Simulation summary

formula, system, method, remark, result
clean TiN(100), "reaction [CHO2]* + MoCl5 → Cl* + [CHO2]MoCl4* at a full inhibitor layer of HCOOH (bound by HCOOH → CHO2* + ½ H2; 5.6 per nm²), 1.78 nm² cell", rev-vdW-DF2//r²SCAN+rVV10, "not checked against measurements; from a constrained structure, not a true saddle; the adsorbed precursor is ionized, so this holds only at about one per cell", activation barrier (from the adsorbed state) 1.16 eV
Al(111) bearing 8.2 terrace H per nm², "etch step *AlH2 + *H → AlH3(g) (the Al is an adatom, and takes H from the terrace), 1.10 nm² cell", r²SCAN+rVV10, not checked against measurements; a higher saddle may lie on the way; other bonds change too, "activation barrier 0.09 eV; reverse barrier (from the adsorbed products) 0.16 eV; overall barrier (largest rise from any state to a later one, desorption included) 0.77 eV"
amorphous HfO2 with 6.7 OH per nm², "etch step HCl(g) → Cl (on 1 Hf) + H (on 1 O) (HCl splitting its H-Cl bond, starting over Hf and O), 1.19 nm² cell", r²SCAN+rVV10, not checked against measurements; no saddle was found; one patch of a glass that a learned potential made; the barrier from the intact adsorbed state is unknown, activation barrier (from the start of the path) 0.00 eV
"clean Si(001)-2×1, strained by +3.0% in its plane", "reaction SiHCl3(g) → SiHCl2* + Cl* (dissociative adsorption; the two halves go to the two atoms of one dimer) at whichever two nearby dimer atoms give the lowest path (bare Si and bare Si), 2.51 nm² cell", r²SCAN+rVV10, this method missed its lab check on barriers; a barrierless path may exist, activation barrier (from the adsorbed state) 0.13 eV; transition-state energy (relative to the separated reactants) -0.26 eV; reverse barrier 2.23 eV; overall barrier (largest rise from any state to a later one) 0.13 eV
otherwise clean GaAs(001)-c(4×4)α, "reaction PH3(g) + CH3* → PH2* + CH4(g) (exchange with a surface group; the molecule's H atom bonds to the surface group's C atom, and the rest of the molecule stays on the surface) at a surface Ga atom, a neighbouring As bears H, the dimer is the middle one of its block, 1.28 nm² cell", rev-vdW-DF2//r²SCAN+rVV10, not checked against measurements, activation barrier (from the adsorbed state) 1.45 eV; transition-state energy (relative to the separated reactants) 0.89 eV; reverse barrier (from the adsorbed products) 0.97 eV
Cl/Ge(110), "reaction SiH4(g) + Cl* → H* + SiH3Cl(g) (exchange with a surface group; the two bonds swap partners) at a surface Ge atom, 1.36 nm² cell", ωB97M-V//r²SCAN+rVV10, not checked against measurements; includes the strain of a crowded layer, "activation barrier (from the adsorbed state) 2.01 eV; transition-state energy (relative to the separated reactants) 1.81 eV; reverse barrier (from the adsorbed products) 2.74 eV; overall barrier (largest rise from any state to a later one, desorption included) 2.01 eV"
"bare Si0.5Ge0.5(100), with buckled dimers (p(2×2))", "reaction SiH4 → SiH3* + H*, 1.22 nm² cell", HSE06-D3(BJ)//r²SCAN+rVV10, r2SCAN+rVV10 missed its lab check on barriers; a lower path may exist; one random arrangement of the alloy, activation barrier (from the adsorbed state) 0.48 eV; transition-state energy (relative to the separated reactants) -0.08 eV
otherwise clean Ge(001) 2×1 surface with one substitutional P atom dimerised with the first atom, "reaction H* + H* → H2(g) (recombinative desorption) at neighbouring atoms of two dimers in one row (Ge-H and Ge-H), 2.56 nm² cell", HSE06-D3(BJ)//r²SCAN+rVV10, r2SCAN+rVV10 missed its lab check on barriers, activation barrier 1.71 eV; reverse barrier (from the adsorbed products) 0.35 eV
"disordered RuO2 layer on Ru(0001), with 3.8 OH per nm² (a model of ruthenium's native oxide)", "reaction BuPO3H2 → O2P(OH)Bu* + H* (by O-H scission; BuPO3H2 = butylphosphonic acid), 1.57 nm² cell", optB88-vdW//r²SCAN+rVV10, "r2SCAN+rVV10 missed its lab check on barriers; a lower path may exist; a lower, reacted state exists; a structure isn't fully relaxed; its electronic state is in doubt; one patch of a glass that a learned potential made", activation barrier (from the adsorbed state) 0.35 eV
bare Al2O3(0001) (α phase), "reaction NH3 → NH2* + H* (dissociative adsorption), 1.37 nm² cell", r²SCAN+rVV10, this method missed its lab check on barriers, activation barrier (from the adsorbed state) 0.91 eV; transition-state energy (relative to the separated reactants) -0.91 eV; reverse barrier 0.06 eV
"clean Si(001)-2×1 with one Sn atom at the nearest top-layer site of the same type, not bonded to the site", "reaction GeH4(g) → GeH3* + H* (dissociative adsorption) at the two atoms of one dimer (bare Si and bare Si), 2.36 nm² cell", r²SCAN+rVV10, this method missed its lab check on barriers, activation barrier (from the adsorbed state) 0.34 eV; transition-state energy (relative to the separated reactants) -0.07 eV; reverse barrier 2.27 eV
clean AlN (11-20) facet, "reaction In(CH3)3(g) → In(CH3)2* + CH3* (dissociative adsorption; In(CH3)2 goes to the N atom and CH3 to the Al atom) at two bonded surface atoms (bare Al and bare N), 1.07 nm² cell", RPBE//r²SCAN+rVV10, r2SCAN+rVV10 missed its lab check on barriers; a lower path may exist; the saddle covers only part of the step, activation barrier (from the adsorbed state) 0.26 eV; transition-state energy (relative to the separated reactants) -0.44 eV
amorphous SiO2 surface bearing 4.1 OH groups per nm², "reaction PhCOOH → C7H5O2* + H* (by O-H scission, opening one of the surface's Si-O bonds; PhCOOH = benzoic acid), 1.45 nm² cell", ωB97M-V//r²SCAN+rVV10, r2SCAN+rVV10 missed its lab check on barriers; one patch of a glass that a learned potential made; the slab has a lower form, activation barrier (from the adsorbed state) 1.27 eV; transition-state energy (relative to the separated reactants) -0.15 eV
amorphous organosilicate dielectric (SiCOH) averaging 0.33 methyl groups per silicon atom (simulated as Si30C10O55H30), "reaction Si-O + H2O → Si-OH + H-O of one molecule with one Si-O bond, at the bond with the lowest transition state found", r²SCAN+rVV10, "barely checked against measurements; the glass is a bond-switching model; probably about 0.2 eV too low, to judge by coupled cluster on molecules", activation barrier (from the molecule's lowest state beside the bond) 0.93 eV
clean Cu(111) surface, "reaction Ru(EtCp)2 → C14H17Ru* + H* (by C-H scission; Ru(EtCp)2 = bis(ethylcyclopentadienyl)ruthenium) at a full inhibitor layer of CF3COOH (bound by CF3COOH → C2O2F3* + ½ H2; 6.1 per nm²), less one molecule per cell,, 1.48 nm² cell", optB88-vdW//r²SCAN+rVV10, "not checked against measurements; the adsorbed precursor is ionized, so this holds only at about one per cell", activation barrier (from the adsorbed state) 1.72 eV
a-Si3N4 surface bearing 4.3 NH2 groups and 4.3 NH groups per nm², "reaction NH2* + Hthd → thd* + NH3 (Hthd = 2,2,6,6-tetramethyl-3,5-heptanedione (enol)), 2.33 nm² cell", rev-vdW-DF2//r²SCAN+rVV10, r2SCAN+rVV10 missed its lab check on barriers; a higher saddle may lie on the way; its edge-sharing tetrahedra may be unusually reactive; one patch of a glass that a learned potential made; the slab has a lower form, activation barrier (from the adsorbed state) 1.00 eV; transition-state energy (relative to the separated reactants) 0.27 eV
GaF3(01-12) surface at its five-coordinated site, "ligand transfer F* + BCl3 → Cl* + BFCl2, which hands Cl to a top Ga atom (originally bonded to 5 F), 2.01 nm² cell", RPBE//r²SCAN+rVV10, r2SCAN+rVV10 missed its lab check on barriers; a lower path may exist; the saddle may be that of another motion, activation barrier (from the adsorbed state) 0.05 eV; transition-state energy (relative to the separated reactants) 0.18 eV; reverse barrier (from the adsorbed products) -0.07 eV
bare Mo(110), "reaction SiMe3Cl → C3H8ClSi* + H* (by C-H scission; SiMe3Cl = chlorotrimethylsilane), 1.12 nm² cell", RPBE//r²SCAN+rVV10, r2SCAN+rVV10 missed its lab check on barriers, activation barrier (from the adsorbed state) 0.94 eV; transition-state energy (relative to the separated reactants) 1.14 eV
ScF3(100) surface at its five-coordinated site, "ligand transfer F* + AlCl(CH3)2 → Cl* + AlF(CH3)2, which hands Cl to a top Sc atom (originally bonded to 5 F), 1.62 nm² cell", rev-vdW-DF2//r²SCAN+rVV10, r2SCAN+rVV10 missed its lab check on barriers; a lower path may exist; no saddle was found, activation barrier (from the adsorbed state) 1.81 eV
bare W(110), "reaction SiH(NMe2)3 → Si(NMe2)3* + H* (SiH(NMe2)3 = tris(dimethylamino)silane) at a full inhibitor layer of aniline (bound by aniline → C6H6N* + ½ H2; 2.0 per nm²), 1.48 nm² cell", optB88-vdW//r²SCAN+rVV10, not checked against measurements; its electronic state is in doubt, activation barrier (from the adsorbed state) 0.76 eV
"hydroxylated rutile SnO2(110), with 4.7 terminal OH and 4.7 bridging OH per nm²", "reaction O-Sn(NMe2)3* + H2O → O-Sn(NMe2)2(OH)* + HNMe2 (co-reactant's ligand exchange; following O-H* + Sn(NMe2)4 → O-Sn(NMe2)3* + HNMe2; the grafted Sn is bonded to one O and one OH of the surface), 1.29 nm² cell", RPBE//r²SCAN+rVV10, r2SCAN+rVV10 missed its lab check on barriers; a barrierless path may exist; a lower path may exist; sensitive to the slab's thickness, activation barrier (from the adsorbed state) 0.98 eV; transition-state energy (relative to the separated reactants) 0.71 eV; reverse barrier (from the adsorbed products) 0.60 eV
clean AlAs (110) facet, "reaction Bi (adatom) + As (top layer) → Bi (top layer) + As (adatom) (an adatom's exchange into the top layer), 1.36 nm² cell", RPBE//r²SCAN+rVV10, not checked against measurements; a lower path may exist, activation barrier 1.60 eV; reverse barrier 0.72 eV
"β-Ga2O3(010), hydroxylated, terminal OH 5.8 nm⁻², bridging OH 5.8 nm⁻²", "reaction O-H* + TiCl4 → O-TiCl3* + HCl (first ligand exchange), 1.37 nm² cell", RPBE//r²SCAN+rVV10, r2SCAN+rVV10 missed its lab check on barriers; other bonds change too, "activation barrier (from an intermediate) 0.58 eV; transition-state energy (relative to the separated reactants) 0.34 eV; reverse barrier (from an intermediate) 0.63 eV; overall barrier (largest rise from any state to a later one, desorption included) 0.58 eV"
"Cu2O(100) model of the Cu native oxide, with 5.6 bridging OH sites per nm²", "reaction O-H* + Hf(OtBu)4 → O-Hf(OtBu)3* + tBuOH (Hf(OtBu)4 = tetrakis(tert-butoxo)hafnium), 1.43 nm² cell", rev-vdW-DF2//r²SCAN+rVV10, r2SCAN+rVV10 missed its lab check on barriers; crowded by its periodic images; includes a rearrangement of the surface, activation barrier (from the adsorbed state) 0.29 eV